DFT results

| Crystal | Case | Method | Result |
|---|---|---|---|
| neutral Xe atom interacting with a neutral Lu atom in vacuum | lowest-energy electronic state found | scalar-relativistic r2SCAN | energy of the next electron configuration found above the lowest (1.5 Å apart) 0.16 eV; energy of the next electron configuration found above the lowest (1.6 Å apart) 0.35 eV; energy of the next electron configuration found above the lowest (1.8 Å apart) 0.26 eV; energy of the next electron configuration found above the lowest (2 Å apart) 0.08 eV; energy of the next electron configuration found above the lowest (2.2 Å apart) 0.02 eV; energy of the next electron configuration found above the lowest (2.4 Å apart) 0.09 eV |
| neutral Al atom interacting with a neutral Fe atom in vacuum | lowest-energy electronic state found | scalar-relativistic r2SCAN | energy of the next electron configuration found above the lowest (0.6 Å apart) 0.30 eV; energy of the next electron configuration found above the lowest (0.7 Å apart) 0.20 eV; energy of the next electron configuration found above the lowest (0.8 Å apart) 0.23 eV; energy of the next electron configuration found above the lowest (0.9 Å apart) 0.72 eV; energy of the next electron configuration found above the lowest (1 Å apart) 0.91 eV; energy of the next electron configuration found above the lowest (1.1 Å apart) 0.13 eV |
| neutral Mg atom interacting with a neutral S atom in vacuum | lowest-energy electronic state found | scalar-relativistic r2SCAN | energy of the next electron configuration found above the lowest (0.125 Å apart) 0.72 eV; energy of the next electron configuration found above the lowest (0.3 Å apart) 0.24 eV; energy of the next electron configuration found above the lowest (0.4 Å apart) 0.67 eV; energy of the next electron configuration found above the lowest (0.45 Å apart) 0.87 eV; energy of the next electron configuration found above the lowest (2 Å apart) 0.83 eV |
| neutral O atom interacting with a neutral Ne atom in vacuum | lowest-energy electronic state found | scalar-relativistic r2SCAN | energy of the next electron configuration found above the lowest (1.4 Å apart) 0.83 eV; energy of the next electron configuration found above the lowest (1.5 Å apart) 0.28 eV; energy of the next electron configuration found above the lowest (1.8 Å apart) 0.93 eV; energy of the next electron configuration found above the lowest (2 Å apart) 0.46 eV; energy of the next electron configuration found above the lowest (2.2 Å apart) 0.23 eV; energy of the next electron configuration found above the lowest (2.4 Å apart) 0.11 eV |
| neutral Pd atom interacting with a neutral Ta atom in vacuum | lowest-energy electronic state found | scalar-relativistic r2SCAN | energy of the next electron configuration found above the lowest (1.5 Å apart) 0.76 eV; energy of the next electron configuration found above the lowest (1.6 Å apart) 0.87 eV; energy of the next electron configuration found above the lowest (1.8 Å apart) 0.63 eV; energy of the next electron configuration found above the lowest (2 Å apart) 0.37 eV; energy of the next electron configuration found above the lowest (2.2 Å apart) 0.23 eV |
| neutral H atom interacting with a neutral Co atom in vacuum | lowest-energy electronic state found | scalar-relativistic r2SCAN | energy of the next electron configuration found above the lowest (0.5 Å apart) 0.20 eV; energy of the next electron configuration found above the lowest (0.6 Å apart) 0.21 eV; energy of the next electron configuration found above the lowest (0.7 Å apart) 0.10 eV; energy of the next electron configuration found above the lowest (0.8 Å apart) 0.07 eV; energy of the next electron configuration found above the lowest (0.9 Å apart) 0.02 eV; energy of the next electron configuration found above the lowest (1 Å apart) 0.05 eV |
| neutral O atom interacting with a neutral Na atom in vacuum | lowest-energy electronic state found | scalar-relativistic r2SCAN | energy of the next electron configuration found above the lowest (0.07 Å apart) 0.90 eV; energy of the next electron configuration found above the lowest (0.2 Å apart) 0.62 eV; energy of the next electron configuration found above the lowest (0.25 Å apart) 0.57 eV; energy of the next electron configuration found above the lowest (0.3 Å apart) 0.25 eV; energy of the next electron configuration found above the lowest (0.35 Å apart) 0.12 eV; energy of the next electron configuration found above the lowest (0.4 Å apart) 0.11 eV |
| neutral Mo atom interacting with a neutral Tc atom in vacuum | lowest-energy electronic state found | scalar-relativistic r2SCAN | energy of the next electron configuration found above the lowest (0.8 Å apart) 0.40 eV; energy of the next electron configuration found above the lowest (0.9 Å apart) 0.27 eV; energy of the next electron configuration found above the lowest (1 Å apart) 0.21 eV; energy of the next electron configuration found above the lowest (1.1 Å apart) 0.14 eV; energy of the next electron configuration found above the lowest (1.2 Å apart) 0.01 eV; energy of the next electron configuration found above the lowest (1.3 Å apart) 0.21 eV |
| neutral Ni atom interacting with a neutral Zr atom in vacuum | lowest-energy electronic state found | scalar-relativistic r2SCAN | energy of the next electron configuration found above the lowest (1.8 Å apart) 0.21 eV; energy of the next electron configuration found above the lowest (2 Å apart) 0.18 eV |
| neutral P atom interacting with a neutral Os atom in vacuum | lowest-energy electronic state found | scalar-relativistic r2SCAN | energy of the next electron configuration found above the lowest (0.25 Å apart) 0.31 eV; energy of the next electron configuration found above the lowest (0.4 Å apart) 0.66 eV; energy of the next electron configuration found above the lowest (0.45 Å apart) 0.75 eV; energy of the next electron configuration found above the lowest (0.5 Å apart) 0.25 eV; energy of the next electron configuration found above the lowest (0.6 Å apart) 0.84 eV; energy of the next electron configuration found above the lowest (0.8 Å apart) 0.64 eV |
| an isolated pair of neutral Cu and Y atoms | lowest electronic state found | scalar-relativistic r2SCAN | energy of the next electron configuration found above the lowest (0.25 Å apart) 0.45 eV; energy of the next electron configuration found above the lowest (0.5 Å apart) 0.59 eV; energy of the next electron configuration found above the lowest (0.6 Å apart) 0.19 eV; energy of the next electron configuration found above the lowest (0.7 Å apart) 0.34 eV; energy of the next electron configuration found above the lowest (0.8 Å apart) 0.68 eV; energy of the next electron configuration found above the lowest (0.9 Å apart) 0.76 eV |
| neutral Fe atom interacting with a neutral Cd atom in vacuum | lowest-energy electronic state found | scalar-relativistic r2SCAN | energy of the next electron configuration found above the lowest (0.9 Å apart) 0.20 eV; energy of the next electron configuration found above the lowest (1 Å apart) 0.08 eV; energy of the next electron configuration found above the lowest (1.1 Å apart) 0.05 eV; energy of the next electron configuration found above the lowest (1.2 Å apart) 0.09 eV; energy of the next electron configuration found above the lowest (1.3 Å apart) 0.24 eV; energy of the next electron configuration found above the lowest (1.4 Å apart) 0.16 eV |
| neutral Zr atom interacting with a neutral Pd atom in vacuum | lowest-energy electronic state found | scalar-relativistic r2SCAN | energy of the next electron configuration found above the lowest (0.35 Å apart) 0.17 eV; energy of the next electron configuration found above the lowest (0.45 Å apart) 0.40 eV; energy of the next electron configuration found above the lowest (0.5 Å apart) 0.14 eV; energy of the next electron configuration found above the lowest (0.6 Å apart) 0.41 eV; energy of the next electron configuration found above the lowest (0.7 Å apart) 0.26 eV; energy of the next electron configuration found above the lowest (0.8 Å apart) 0.91 eV |
| neutral Sc atom interacting with a neutral Zn atom in vacuum | lowest-energy electronic state found | scalar-relativistic r2SCAN | energy of the next electron configuration found above the lowest (0.25 Å apart) 0.15 eV; energy of the next electron configuration found above the lowest (0.3 Å apart) 0.48 eV; energy of the next electron configuration found above the lowest (0.35 Å apart) 0.65 eV; energy of the next electron configuration found above the lowest (0.45 Å apart) 0.01 eV; energy of the next electron configuration found above the lowest (0.5 Å apart) 0.91 eV; energy of the next electron configuration found above the lowest (0.6 Å apart) 0.39 eV |
| neutral Mo atom interacting with a neutral Cd atom in vacuum | lowest-energy electronic state found | scalar-relativistic r2SCAN | energy of the next electron configuration found above the lowest (1.8 Å apart) 0.01 eV; energy of the next electron configuration found above the lowest (2 Å apart) 0.48 eV; energy of the next electron configuration found above the lowest (2.2 Å apart) 0.88 eV |
| neutral Ni atom interacting with a neutral Pt atom in vacuum | lowest-energy electronic state found | scalar-relativistic r2SCAN | energy of the next electron configuration found above the lowest (2 Å apart) 0.05 eV |
| neutral He atom interacting with a neutral Ge atom in vacuum | lowest-energy electronic state found | scalar-relativistic r2SCAN | energy of the next electron configuration found above the lowest (0.07 Å apart) 0.67 eV; energy of the next electron configuration found above the lowest (0.1 Å apart) 0.64 eV; energy of the next electron configuration found above the lowest (0.125 Å apart) 0.77 eV; energy of the next electron configuration found above the lowest (0.15 Å apart) 0.97 eV; energy of the next electron configuration found above the lowest (2.2 Å apart) 0.67 eV; energy of the next electron configuration found above the lowest (2.4 Å apart) 0.42 eV |
| neutral P atom interacting with a neutral Ba atom in vacuum | lowest-energy electronic state found | scalar-relativistic r2SCAN | energy of the next electron configuration found above the lowest (1.4 Å apart) 0.44 eV; energy of the next electron configuration found above the lowest (1.5 Å apart) 0.77 eV; energy of the next electron configuration found above the lowest (2.4 Å apart) 0.50 eV |
| an isolated pair of neutral Co and Kr atoms | lowest electronic state found | scalar-relativistic r2SCAN | energy of the next electron configuration found above the lowest (2.6 Å apart) 0.05 eV; energy of the next electron configuration found above the lowest (2.8 Å apart) 0.05 eV |
| an isolated pair of neutral H and Nb atoms | lowest electronic state found | scalar-relativistic r2SCAN | energy of the next electron configuration found above the lowest (0.35 Å apart) 0.61 eV; energy of the next electron configuration found above the lowest (0.4 Å apart) 0.07 eV; energy of the next electron configuration found above the lowest (0.45 Å apart) 0.68 eV; energy of the next electron configuration found above the lowest (0.5 Å apart) 0.96 eV; energy of the next electron configuration found above the lowest (0.8 Å apart) 0.95 eV; energy of the next electron configuration found above the lowest (0.9 Å apart) 0.83 eV |
| neutral C atom interacting with a neutral Br atom in vacuum | lowest-energy electronic state found | scalar-relativistic r2SCAN | energy of the next electron configuration found above the lowest (0.6 Å apart) 0.98 eV; energy of the next electron configuration found above the lowest (0.7 Å apart) 0.95 eV; energy of the next electron configuration found above the lowest (0.8 Å apart) 0.61 eV |
| an isolated pair of neutral Li and Ar atoms | lowest electronic state found | scalar-relativistic r2SCAN | energy of the next electron configuration found above the lowest (0.05 Å apart) 0.04 eV; energy of the next electron configuration found above the lowest (0.07 Å apart) 0.01 eV; energy of the next electron configuration found above the lowest (0.1 Å apart) 0.29 eV; energy of the next electron configuration found above the lowest (0.125 Å apart) 0.04 eV; energy of the next electron configuration found above the lowest (0.3 Å apart) 0.96 eV; energy of the next electron configuration found above the lowest (0.35 Å apart) 0.71 eV |
| an isolated pair of neutral Ar and Tc atoms | lowest electronic state found | scalar-relativistic r2SCAN | energy of the next electron configuration found above the lowest (1.5 Å apart) 0.65 eV; energy of the next electron configuration found above the lowest (1.6 Å apart) 0.40 eV; energy of the next electron configuration found above the lowest (1.8 Å apart) 0.10 eV; energy of the next electron configuration found above the lowest (2 Å apart) 0.12 eV; energy of the next electron configuration found above the lowest (2.2 Å apart) 0.18 eV; energy of the next electron configuration found above the lowest (2.4 Å apart) 0.15 eV |
| neutral He atom interacting with a neutral Bi atom in vacuum | lowest-energy electronic state found | scalar-relativistic r2SCAN | energy of the next electron configuration found above the lowest (0.1 Å apart) 0.50 eV; energy of the next electron configuration found above the lowest (0.125 Å apart) 0.67 eV; energy of the next electron configuration found above the lowest (0.15 Å apart) 0.82 eV; energy of the next electron configuration found above the lowest (0.2 Å apart) 0.90 eV; energy of the next electron configuration found above the lowest (1.8 Å apart) 0.32 eV; energy of the next electron configuration found above the lowest (2 Å apart) 0.35 eV |
| an isolated pair of neutral Ni and Cs atoms | lowest electronic state found | scalar-relativistic r2SCAN | energy of the next electron configuration found above the lowest (0.3 Å apart) 0.24 eV; energy of the next electron configuration found above the lowest (0.45 Å apart) 0.51 eV; energy of the next electron configuration found above the lowest (0.5 Å apart) 0.96 eV; energy of the next electron configuration found above the lowest (0.6 Å apart) 0.60 eV; energy of the next electron configuration found above the lowest (0.7 Å apart) 0.08 eV; energy of the next electron configuration found above the lowest (0.8 Å apart) 0.85 eV |
| an isolated pair of neutral Br and W atoms | lowest electronic state found | scalar-relativistic r2SCAN | energy of the next electron configuration found above the lowest (0.35 Å apart) 1 eV; energy of the next electron configuration found above the lowest (0.5 Å apart) 0.21 eV; energy of the next electron configuration found above the lowest (0.6 Å apart) 0.99 eV; energy of the next electron configuration found above the lowest (0.7 Å apart) 0.92 eV; energy of the next electron configuration found above the lowest (0.8 Å apart) 0.87 eV; energy of the next electron configuration found above the lowest (0.9 Å apart) 0.94 eV |
| neutral H atom interacting with a neutral Hf atom in vacuum | lowest-energy electronic state found | scalar-relativistic r2SCAN | energy of the next electron configuration found above the lowest (0.07 Å apart) 0.06 eV; energy of the next electron configuration found above the lowest (0.1 Å apart) 0.11 eV; energy of the next electron configuration found above the lowest (0.125 Å apart) 0.11 eV; energy of the next electron configuration found above the lowest (0.15 Å apart) 0.01 eV; energy of the next electron configuration found above the lowest (0.25 Å apart) 0.04 eV; energy of the next electron configuration found above the lowest (0.3 Å apart) 0.10 eV |
| neutral Li atom interacting with a neutral Ta atom in vacuum | lowest-energy electronic state found | scalar-relativistic r2SCAN | energy of the next electron configuration found above the lowest (1.3 Å apart) 0.41 eV; energy of the next electron configuration found above the lowest (1.4 Å apart) 0.25 eV; energy of the next electron configuration found above the lowest (1.5 Å apart) 0.10 eV; energy of the next electron configuration found above the lowest (1.6 Å apart) 0.02 eV; energy of the next electron configuration found above the lowest (1.8 Å apart) 0.37 eV; energy of the next electron configuration found above the lowest (2 Å apart) 0.52 eV |
| neutral B atom interacting with a neutral Nb atom in vacuum | lowest-energy electronic state found | scalar-relativistic r2SCAN | energy of the next electron configuration found above the lowest (0.6 Å apart) 0.73 eV; energy of the next electron configuration found above the lowest (0.7 Å apart) 0.75 eV; energy of the next electron configuration found above the lowest (0.8 Å apart) 0.75 eV; energy of the next electron configuration found above the lowest (0.9 Å apart) 0.75 eV; energy of the next electron configuration found above the lowest (1 Å apart) 0.06 eV; energy of the next electron configuration found above the lowest (1.2 Å apart) 0.77 eV |
| pair of neutral P atoms in vacuum | lowest-energy electronic state found | scalar-relativistic r2SCAN | energy of the next electron configuration found above the lowest (0.4 Å apart) 0.01 eV; energy of the next electron configuration found above the lowest (0.45 Å apart) 0.29 eV; energy of the next electron configuration found above the lowest (0.5 Å apart) 0.76 eV; energy of the next electron configuration found above the lowest (0.6 Å apart) 0.32 eV |
| neutral Ta atom interacting with a neutral Ir atom in vacuum | lowest-energy electronic state found | scalar-relativistic r2SCAN | energy of the next electron configuration found above the lowest (0.45 Å apart) 0.37 eV; energy of the next electron configuration found above the lowest (0.5 Å apart) 0.71 eV; energy of the next electron configuration found above the lowest (0.6 Å apart) 0.11 eV; energy of the next electron configuration found above the lowest (0.7 Å apart) 0.36 eV; energy of the next electron configuration found above the lowest (0.8 Å apart) 0.07 eV; energy of the next electron configuration found above the lowest (0.9 Å apart) 0.40 eV |
| neutral Ne atom interacting with a neutral S atom in vacuum | lowest-energy electronic state found | scalar-relativistic r2SCAN | energy of the next electron configuration found above the lowest (0.5 Å apart) 0.82 eV; energy of the next electron configuration found above the lowest (2 Å apart) 0.83 eV; energy of the next electron configuration found above the lowest (2.2 Å apart) 0.62 eV; energy of the next electron configuration found above the lowest (2.4 Å apart) 0.34 eV; energy of the next electron configuration found above the lowest (2.6 Å apart) 0.19 eV; energy of the next electron configuration found above the lowest (2.8 Å apart) 0.10 eV |